First-principles data

formula, system, theory, remark, result
(2×1) Si(100) with one hydrogen atom chemisorbed on each atom of the surface dimers, "etch step (*Si)SiI3 → *SiI + SiI2(g) (SiI2 leaving; once the site has reacted with 2 HI), 1.18 nm² cell", r2SCAN+rVV10, may include the relief of strain in an etched pit, zero-point correction to the reaction energy (to the separated products) -0.04 eV
amorphous GeSe2, "reaction Ge-Se + H2O → Ge-OH + H-Se of one molecule with one Ge-Se bond, at one 2.36 Å bond picked as typical, with the attacked Ge bonded to 4 Se, and the leaving Se to 2 Ge at an angle of 95° to the bond", r2SCAN+rVV10, a learned potential made the glass; other bonds change too, zero-point correction to the reaction energy (from the free gas and the empty glass) -0.02 eV
pristine InAs(110) surface, "etch step (*As)2(*AsCl)InCl → the surface without it + InCl(g) (InCl leaving; once the site has reacted with 1 Cl2), 1.57 nm² cell", r2SCAN+rVV10, other bonds change too, zero-point correction to the reaction energy (to the separated products) -0.04 eV
bare (001)-oriented monoclinic ZrO2 surface, "etch step Cl2(g) → Cl (on 1 O and 2 Zr) + Cl (on 1 Zr) (Cl2 breaking its Cl-Cl bond), 1.07 nm² cell", r2SCAN+rVV10, "the molecule's bond ends only stretched, and its full parting wasn't followed; the surface is metastable, as it has a lower form", zero-point correction to the reaction energy (from the separated reactants to the product) 0.03 eV